DFT results

[PBEsol+DMFT] ZrNbS3Te (space group P3m1, no. 156): highest long-lived on-site d-electron moment in the paramagnetic (PM) phase = 0.268 μB, maximum short-time (τ = 0) d-shell moment = 1.696 μB, quasi-particle mass in units of the bare band mass = 1.149
[PBEsol] Pb2SnSeS2 (space group C2/c, no. 15): formation energy per atom = -0.51 eV atom⁻¹
[PET-OMat-S (machine-learned potential)] Ta3ZrW2 (space group P4/mmm, no. 123): formation energy per atom = 0.00 eV atom⁻¹
[PET-OMat-S (machine-learned potential)] Sc3NiCu2 (space group Cmmm, no. 65), biaxially strained by +3% in the (001) plane: frequency of the lowest Γ-point optical mode (negative values denote imaginary frequencies) = 35.10 cm⁻¹